Simulation summary

## ReCoSi (Cmcm)
r²SCAN results
B0: 322 GPa

## Rb4RaU3O12 (Cm), spin-restricted
r2SCAN+rVV10 results
B0: 66 GPa

## RbNaTi2O5 (Cm)
r2SCAN+rVV10 results
B0: 67 GPa

## Cs3Al2Cr4F21 (Cmcm)
r2SCAN+rVV10 results
B0: 46 GPa

## BaMgTaN3 (Imm2)
r²SCAN results
B0: 132 GPa

## BaNdCr2O6 (Fm-3m)
GGA-PBE results
B0: 180 GPa

## Cs2Au3As2 (P-3m1)
r2SCAN+rVV10 results
B0: 21 GPa

## TlLaHf2S6 (P21/m)
r2SCAN+rVV10 results
B0: 53 GPa

## Ti2Cu2In (I4/mmm)
r²SCAN results
B0: 119 GPa

## Li3CaF5 (Cmcm)
r²SCAN results
B0: 67 GPa

## Ta2OsB2 (P4/mbm)
r²SCAN results
B0: 320 GPa

## B32 LiIn
r²SCAN results
B0: 40 GPa
measured: bulk modulus = 39 GPa (NaTl type)